Computed values

P1 Rb1 Sn1(10-11) slab [P63mc, hexagonal]; r²SCAN+rVV10 (remark: may be polar); surface energy: 0.6 J/m2
As2 O9 Si3 [P63/m, hexagonal]; HSE06+D3; formation energy: -2.3 eV/atom
Se4 Sn1 Tb2 [P2/m, monoclinic]; HSE06; static dielectric constant: 43
α-aluminium oxide [R-3c, rhombohedral]; r²SCANh; electronic permittivity: 3.00; lowest optical vibration at Γ: 311 cm⁻¹; highest vibration at Γ, with the longitudinal shift: 918 cm⁻¹ [measured: electronic permittivity = 3.1 (single crystal, 300 K)]
O3-NaScO2; HSE06; formation energy: -3.0 eV/atom
Cu2 Si1 Zn1 [Fm-3m, cubic]; r2SCAN; magnetic moment: 0.0 μB/atom
silicon disulfide [P42/nmc, tetragonal]; PBEsol, with HSE06's band energies; weighted hole mobility, the mobility times the density-of-states mass to the power 3/2: 220 cm²/(V s); hole mobility in the basal plane, where the crystal is tetragonal, trigonal or hexagonal: 25 cm²/(V s)
B1 Na1 O8 P2 Sr1 [Cc, monoclinic]; r2SCAN; density: 3.07 g/cm³; energy above competing phases: 22 meV/atom; cohesive energy: 5.66 eV/atom
Ba6 O8 Th1(210) slab [Fm-3m, cubic]; r2SCAN; surface energy: 0.7 J/m2
Mg1 Mn1 Te2 [P-4m2, tetragonal], temperature: 300; HSE06; share of the heat-carrying phonons' scattering that is by four-phonon collisions at 300 K by the Boltzmann equation in HSE06: 25.0 %; free path beyond which half of the heat is carried at 300 K by the Boltzmann equation in HSE06: 265.7 nm
Ga4 Mg4 Sm3 [Immm, orthorhombic]; r2SCAN (remark: 4f moments left out); magnetic moment: 0.0 μB/atom
Nb2In4C5 [R-3m], (0001) surface; r2SCAN; work function: 2.7 eV
stannite CuZn2GaSe4 [I-42m, tetragonal]; r²SCAN with independent particles and HSE06's gap, where absorption reaches 1 per μm; photon energy at which absorption reaches 1 per μm: 1.88 eV
AsTeSe2 [P1]; rev-vdW-DF2; formation energy: 0.0 eV/atom
Mg1 Se1 Te1 Zn1 [R3m, rhombohedral]; r²SCAN, quasi-harmonic to first order; mean linear thermal expansion at 300 K by r2SCAN: 7.3 10⁻⁶/K; mean linear thermal expansion from 300 to 1000 K by r2SCAN: 7.9 10⁻⁶/K; mean Grüneisen parameter at 300 K by r2SCAN: 0.75; thermal pressure coefficient at 300 K by r2SCAN: 1.06 MPa/K
ordered CdTe0.8S0.2 [I-4, tetragonal]; r2SCAN; formation energy: -0.6 eV/atom
C2 Ge1 Ta3 [P63/mmc, hexagonal]; r2SCAN; root-mean-square Fermi velocity: 5.59 10⁵ m/s; plasma frequency along a: 4.84 eV; plasma frequency along b: 4.84 eV; plasma frequency along c: 4.60 eV
Zr3O [R-3c], (01-12) surface; r2SCAN; work function: 3.5 eV
Y3CSe2 [P-3m1]; rev-vdW-DF2; volume: 21 Å³/atom
HfZrO4 [P21]; r2SCAN; hydrostatic piezoelectric coefficient: 7.7 pC/N; least principal strain coefficient in a field along the polar axis: 1.8 pC/N; largest piezoelectric shear coefficient: 7.5 pC/N; largest coupling of a shear thickness vibration: 2.2 %
S2 Sc2 Te1 [Immm, orthorhombic]; r²SCAN+rVV10; magnetic moment: 0.0 μB/atom
BiAl(BO3)2 [C2]; HSEsol; calculated least direct gap: 5.99 eV; calculated band gap with spin-orbit coupling: 5.25 eV; density: 4.28 g/cm³; energy above competing phases: 52 meV/atom
Co5 Fe1 [Cmmm, orthorhombic]; r²SCAN, from the optical spectrum; plasma energy of the free electrons: 7.16 eV
Ca1 Mo1 Na1 O6 Y1 [P21, monoclinic]; r2SCAN; magnetic moment: 0.0 μB/atom